1. SnSiGe2 (space group Fmm2): PBEsol near-Fermi-level density of states (DOS, window half-width ≈ 0.4 eV) 0.371 states/eV per atom
2. LiC6 (space group P6/mmm), neutral O interstitial, 42-atom cell, Li-rich: r²SCAN+D4 (remark: doubtful: it includes the strain energy of another functional's geometry) formation energy E_f -0.3 eV
3. Bi2Sb2SeSTe4, neutral Te vacancy (site 2 of 4) in a sheet, 20-atom cell: AM05 computed energy of the lowest unoccupied state relative to the highest occupied state 0.000 eV
4. rhombohedral BiI3, two-dimensional crystal, 1L: PBE+D3(BJ) energy of cleavage 0.2 J m-2